ZnAl3AsTe4 [P1] by r2SCAN => hole mass (harmonic mean over directions) 0.327 m_e
In$_{2}$Ga$_{5}$P$_{7}$ [#160] by HLE16 => hole mass (harmonic mean over directions) 0.397 m_e
CsAuSe$_{2}$ [#127], pressure: 1.5 GPa by AK13 => hole mass (harmonic mean over directions) 1.402 m_e
Li$_{2}$ThBi$_{2}$ [#164], pressure: 3 GPa by TM (remark: doubtful: the gap is so narrow that the bands may be inverted) => hole mass (harmonic mean over directions) 0.264 m_e
AgAu3Ga4O8 [R-3m] by r2SCAN => hole mass (harmonic mean over directions) 0.378 m_e
SrAs2O6 [P-31m], at 7.5 GPa by PBEsol => hole mass (harmonic mean over directions) 2.869 m_e
C$_{6}$H$_{8}$B$_{2}$O$_{4}$ [#2], (010) plane strained biaxially by +1.2% by r2SCAN+D3(BJ) (remark: doubtful) => hole mass (harmonic mean over directions) 1.529 m_e
ZrMo$_{2}$O$_{8}$ (zirconium molybdate) [#12], +1.6% uniaxial deformation along [001] by vdW-DF-cx => hole mass (harmonic mean over directions) 2.268 m_e
Y$_{2}$SnTe$_{4}$ [#8], pressure: 2 GPa by TASK => hole mass (harmonic mean over directions) 0.592 m_e
CBrAs [#160], (0001) biaxial strain, ε$_{∥}$ = -1.5%, ε$_{⊥}$ = 0 by LDA => hole mass (harmonic mean over directions) 0.661 m_e, energy relative to the unstrained cell 1.362 meV/atom, mean in-plane stress, positive in tension -0.435 GPa
CaAt2 [P-3m1], +3% biaxial strain in the (0001) plane, other dimensions held by r2SCAN+rVV10 => hole mass (harmonic mean over directions) 0.585 m_e, energy relative to the unstrained cell 8.312 meV/atom, mean in-plane stress, positive in tension 0.995 GPa
C5FeO5 [C2/c], at 0.5 GPa by r2SCAN+rVV10 (remark: doubtful) => hole mass (harmonic mean over directions) 5.643 m_e
CdGa$_{2}$S$_{2}$Se$_{2}$ [#1] by PBEsol (remark: doubtful) => hole mass (harmonic mean over directions) 0.384 m_e
Au$_{5}$ScS$_{4}$ [#2] by r2SCAN (remark: doubtful) => hole mass (harmonic mean over directions) 0.753 m_e
In3AlP3As [Cm] by r2SCAN => hole mass (harmonic mean over directions) 0.215 m_e
AlGaS$_{2}$Te [#78] by PBEsol (remark: doubtful) => hole mass (harmonic mean over directions) 1.712 m_e
Sn2BiScSe2S3 [Cm], +3.6% biaxial strain in the (001) plane by OFR2 => hole mass (harmonic mean over directions) 0.457 m_e
Al$_{2}$GeSe [#122] by r2SCAN+D3(BJ) => hole mass (harmonic mean over directions) 0.528 m_e
Cd6TiO8 [Fm-3m], at 6 GPa by MGGAC => hole mass (harmonic mean over directions) 0.862 m_e
BaTl$_{2}$Se$_{2}$O$_{8}$ [#166], under +1.8% shear between [0001] and [11$\bar{2}$0] by PBEsol (remark: doubtful) => hole mass (harmonic mean over directions) 2.255 m_e
Cs$_{3}$YF$_{6}$ [#225] by PBEsol+U (remark: doubtful) => hole mass (harmonic mean over directions) 1.315 m_e
C$_{7}$H$_{11}$NO$_{4}$ [#4], pressure: 4 GPa by r2SCAN+D3(BJ) => hole mass (harmonic mean over directions) 2.111 m_e
ScAl6BN8 [P3m1] by PBEsol => hole mass (harmonic mean over directions) 0.987 m_e, shear modulus (Hill average) 40.39 GPa, Young's modulus (Hill average) 113.4 GPa, elastic constant C11 267.6 GPa, elastic constant C12 203.4 GPa
ZnTlN$_{3}$O$_{6}$ [#146] by mTASK (remark: doubtful) => hole mass (harmonic mean over directions) 1.526 m_e